Compound  Space group  Case  Theory  Remark  Result
tetragonal RuRh2In3  I4/mmm  +2.25% (001) biaxial strain  r²SCAN+rVV10  -  near-Fermi-level density of states (DOS, window half-width ≈ 0.4 eV) 0.336 states/eV per atom
monoclinic Fe3Pd2Pt4Ni3  P2/m  -  hybrid DFT (HSE06)  -  near-Fermi-level density of states (DOS, window half-width ≈ 0.4 eV) 0.298 states/eV per atom; spin polarisation near the Fermi level -28.72 %; maximum spin magnetic moment on a single atom 3.692 μ_B
trigonal HfZr3STe7  P3m1  P = 3 GPa  HSE06+D3(BJ)  -  near-Fermi-level density of states (DOS, window half-width ≈ 0.4 eV) 0.200 states/eV per atom
triclinic C12H12Br4CuN2  P-1  P = 8 GPa  r²SCAN+D3(BJ)  -  near-Fermi-level density of states (DOS, window half-width ≈ 0.4 eV) 0.076 states/eV per atom
Ta12IrRh3  Fm-3  -  DFT-PBEsol  -  near-Fermi-level density of states (DOS, window half-width ≈ 0.4 eV) 0.640 states/eV per atom
triclinic Co9AgCu2  P-1  P-1 ordering, 50% unlike pairs  hybrid DFT (HSE06)  -  near-Fermi-level density of states (DOS, window half-width ≈ 0.4 eV) 0.289 states/eV per atom; spin polarisation near the Fermi level -28.23 %; maximum spin magnetic moment on a single atom 2.108 μ_B
orthorhombic Ba2SrCu3In9  Fmm2  -  r²SCAN+D3(BJ)  -  near-Fermi-level density of states (DOS, window half-width ≈ 0.4 eV) 0.402 states/eV per atom
monoclinic Au7In2Ga2  C2/m  P = 10 GPa  DFT-PBEsol  doubtful: the cell's symmetry or starting geometry may have kept it from a lower structure  near-Fermi-level density of states (DOS, window half-width ≈ 0.4 eV) 0.258 states/eV per atom